K6EuBr8 in Fm-3m by r2SCAN+rVV10 => 3p orbital population per K atom (occupied states) 6.0, K 3p-band center vs. VBM (occupied states) -15.34 eV, 5d orbital population per Eu atom (occupied states) 1.2, 4f orbital population per Eu atom (occupied states) 7.0, Eu 4f-band center vs. VBM (occupied states) -0.03 eV, 4p orbital population per Br atom (occupied states) 5.7